DFT results

| crystal | space group | system | method | work function [eV] | measured |
|---|---|---|---|---|---|
| BiCY3(010) slab | Cmcm, No. 63 | - | r²SCAN | 4.29 | - |
| PtAg3 | Pm-3m | (221) surface | r²SCAN | 4.56 | - |
| TaVB3 | Cmcm | (010) surface | r²SCAN | 4.50 | - |
| CuLaNi4(11-20) slab | P-6m2, No. 187 | - | r²SCAN | 3.73 | - |
| aluminum(311) slab | - | - | r²SCAN | 4.26 | Al (α-Al, fcc, Fm-3m): work function 4.28 eV |
| ScTe5(021) slab | Cmcm, No. 63 | - | r²SCAN | 5.30 | - |
| CuLaNiSn2(112) slab | P4/nmm, No. 129 | non-spin-polarized | r²SCAN | 3.95 | - |
| CdSr4Tl3(100) slab | I4/mmm, No. 139 | - | r2SCAN+rVV10 | 2.98 | - |
| Ta2Nb3Mo2 | R-3m | (21-37) surface | r²SCAN | 3.80 | - |
| Rh5Zr3(110) slab | Cmcm, No. 63 | - | r²SCAN | 3.65 | - |
| beta-tungsten disilicide(10-12) slab | - | - | r²SCAN | 4.78 | WSi2 (I4/mmm): work function 4.62 eV |
| D019 Ti3Ga | P63/mmc | (0001) surface | GGA-PBEsol | 4.31 | - |
| ScTe8Zr4(001) slab | C2/m, No. 12 | - | r²SCAN | 3.54 | - |
| In3Sc3Zr2(21-30) slab | P63/mcm, No. 193 | - | r²SCAN | 3.88 | - |
| La2SbO | P4/nmm | (110) surface | r²SCAN | 2.12 | - |
| Ga2Ni3Zr(10-14) slab | P63/mmc, No. 194 | - | r²SCAN | 4.24 | - |
| NaNi4H8 | C2/m | (11-2) surface, no spin | r²SCAN | 4.45 | - |
| Fe2LiN3Sr2(111) slab | C2/c, No. 15 | - | r²SCAN | 2.25 | - |
| Cu3IrMg2(11-23) slab | R-3m, No. 166 | - | r²SCAN | 4.15 | - |
| B3MoY(111) slab | P21/m, No. 11 | - | r²SCAN | 3.68 | - |
| AuGe2Ni(10-11) slab | P-3m1, No. 164 | non-spin-polarized | r²SCAN | 4.61 | - |
| Sc2Ni4Ga3 | Cmce | (021) surface, no spin | r²SCAN | 3.93 | - |
| C2InNb5(011) slab | Immm, No. 71 | - | r²SCAN | 3.81 | - |
| Ca3OZn(130) slab | Cmcm, No. 63 | - | r²SCAN | 2.83 | - |